1. monoclinic Ag2HgSnSe2S2 (C2): DFT-r2SCAN net magnetic moment μ 0.00 μB/atom
2. orthorhombic BaSi6ON8 (Imm2): DFT-r2SCAN net magnetic moment μ 0.00 μB/atom
3. orthorhombic PdGe2 (Pnnm): DFT-r2SCAN net magnetic moment μ 0.00 μB/atom
4. triclinic Cs2In2(Te4O10)(TeO3)2 (P-1): DFT-r2SCAN net magnetic moment μ 0.00 μB/atom
5. tetragonal Tc3P (I-42m): DFT-r2SCAN net magnetic moment μ 0.00 μB/atom
6. orthorhombic LiScSiO4 (Pnma): DFT-r2SCAN net magnetic moment μ 0.00 μB/atom
7. hexagonal InAlO3 (P6_3/mmc): r2SCAN+rVV10 net magnetic moment μ 0.00 μB/atom
8. cubic Ti3GaC (Pm-3m): DFT-r2SCAN net magnetic moment μ 0.00 μB/atom